Calculated properties

HSE06 + spin-orbit coupling gives an InAsP (P fraction 0.125)/InAsP (P fraction 0.4375) heterostructure, strained to InAs (001) a conduction band discontinuity ΔE_c (positive if higher in InAs₀.₅₆₂₅P₀.₄₃₇₅) of 0.141 eV, a valence band discontinuity ΔE_v (positive if higher in InAs₀.₈₇₅P₀.₁₂₅) of 0.0848 eV, a computed E_g(InAs₀.₈₇₅P₀.₁₂₅) of 0.382 eV and a computed E_g(InAs₀.₅₆₂₅P₀.₄₃₇₅) of 0.607 eV. r²SCAN+rVV10 predicts that the orthorhombic PtSi(101)/monoclinic TaAs₂(201̄) interface has a work of separation of 2.23 J m-2, a minimum distance across the interface d_min of 2.40 Å and a contact potential difference of -0.0576 eV. r²SCAN+rVV10 with HSE06 band edges predicts that P42/mnm TiO2(100) on I4/mcm SrS2(100) has a valence band discontinuity ΔE_v (positive if higher in TiO₂) of -2.70 eV and a conduction band discontinuity ΔE_c (positive if higher in TiO₂) of -1.70 eV. r²SCAN+rVV10 with HSE06 band edges gives PbFCl-type LaSF(001) on a monoclinic As₂Te₃(100) substrate a valence band discontinuity ΔE_v (positive if higher in LaSF) of -1.80 eV and a conduction band discontinuity ΔE_c (positive if higher in LaSF) of -0.108 eV. r2SCAN predicts that MoSi2 on Ga2AsP(001) has an interfacial energy of 1.85 J m-2. r²SCAN+rVV10 predicts that Im-3m W(110) on P63/mmc MoS2(0001) has a minimum distance across the interface d_min of 2.38 Å and a potential step due to the interface dipole of -0.0950 eV. r²SCAN+rVV10 predicts that Fm-3m Au(111) on Fm-3m Tl2PtCl6(111) has a minimum distance across the interface d_min of 2.71 Å and a potential step due to the interface dipole of -0.101 eV. r²SCAN+rVV10 with HSE06 band edges predicts that cubic GeTe(110) on a trigonal SiO₂(011̄1) substrate has a valence band discontinuity ΔE_v (positive if higher in GeTe) of 4.34 eV and a conduction band discontinuity ΔE_c (positive if higher in GeTe) of -3.25 eV.